[HSE06] KAuS2 [P4/mbm, No. 127]: calculated smallest direct band-gap energy Eg,dir = 2.37 eV, calculated band gap in the presence of spin-orbit coupling = 2.00 eV, calculated minimum vertical band gap in the presence of SOC = 2.37 eV
[r2SCAN+rVV10] Sr3Se2S [Immm, No. 71]: calculated smallest direct band-gap energy Eg,dir = 3.08 eV
[HSE06] Np2OF8 [Immm, No. 71]: calculated smallest direct band-gap energy Eg,dir = 3.57 eV
[r2SCAN+U] vanadium oxydifluoride [Cc, No. 9]: calculated smallest direct band-gap energy Eg,dir = 1.71 eV
[HSE06] cadmium pyrovanadate [P-1, No. 2]: calculated smallest direct band-gap energy Eg,dir = 4.17 eV, calculated band gap in the presence of spin-orbit coupling = 4.17 eV
[r2SCAN] scandia [R-3c, No. 167]: calculated smallest direct band-gap energy Eg,dir = 4.86 eV; vs observed: Sc2O3 (Ia-3): band gap = 6.0 eV (approximate)
[HSE06] In2S3 [R-3c]: calculated smallest direct band-gap energy Eg,dir = 1.62 eV, calculated band gap in the presence of spin-orbit coupling = 1.39 eV; vs observed: In2S3 (I41/amd): band gap = 2.1 eV; In2S3 (β, I41/amd): smallest direct gap = 2.03 eV (300 K, optical)
[HSE06] HgCd4Se5 [P3m1]: calculated smallest direct band-gap energy Eg,dir = 0.94 eV, calculated band gap in the presence of spin-orbit coupling = 0.82 eV, calculated minimum vertical band gap in the presence of SOC = 0.82 eV
[GW (G0W0 from r2SCAN)] Sn3Se2S2 [C2/m]: calculated smallest direct band-gap energy Eg,dir = 1.58 eV, VBM quasiparticle weight Z = 0.76, Z(CBM) = 0.78, calculated band gap in the presence of spin-orbit coupling = 1.19 eV, calculated minimum vertical band gap in the presence of SOC = 1.56 eV
[HSE06] LuPuO4 [P4/mmm]: calculated smallest direct band-gap energy Eg,dir = 1.57 eV
[HSE06] double perovskite LiBa2ReO6 [Fm-3m, No. 225]: calculated smallest direct band-gap energy Eg,dir = 3.30 eV, calculated band gap in the presence of spin-orbit coupling = 3.22 eV, calculated minimum vertical band gap in the presence of SOC = 3.27 eV
[HSE06] Nb3SI4Cl3 [P3m1, No. 156]: calculated smallest direct band-gap energy Eg,dir = 1.67 eV, calculated band gap in the presence of spin-orbit coupling = 1.46 eV, calculated minimum vertical band gap in the presence of SOC = 1.54 eV
[HSE06] V3OF11 [P21, No. 4]: calculated smallest direct band-gap energy Eg,dir = 3.57 eV
[HSE06] SrCuSbOSe2 [P21/m, No. 11]: calculated smallest direct band-gap energy Eg,dir = 2.01 eV, calculated band gap in the presence of spin-orbit coupling = 1.78 eV, calculated minimum vertical band gap in the presence of SOC = 1.91 eV
[GW (G0W0 from r2SCAN)] CaZn2F6 [P-31m]: calculated smallest direct band-gap energy Eg,dir = 9.64 eV, VBM quasiparticle weight Z = 0.81, Z(CBM) = 0.88, calculated band gap in the presence of spin-orbit coupling = 9.29 eV, calculated minimum vertical band gap in the presence of SOC = 9.63 eV
[HSE06] K2VBr2Cl4 [I4/m]: calculated smallest direct band-gap energy Eg,dir = 2.15 eV